DFT results

When the S–Y complex (S_{O}–Y_{Hf}) in monoclinic HfO₂ (charge 0, spin 1/2, on the O site with 3 Hf at a mean 2.08 Å, about C1 symmetry, nucleus: Hf with 6 O at 2.05 to 2.24 Å and 1 S at 2.44 Å, 2.44 Å from the atom with the most spin) is calculated with PBEsol on HSE06 geometries (remark: this charge is never the stable one), the ∫(ρ↑ − ρ↓) dV over the atom's Voronoi cell is 0.015 electrons.